First-principles data

r2SCAN meta-GGA predicts that the Al-terminated θ-CuAl$_2$(110) surface with one Cu adatom per supercell (cut with its top layer 1.35 Å above the next (Al) layer, termination variant 1, 163 Å² surface cell) has a mean Al-Cu bond length between added atoms and the substrate of 2.58 Å.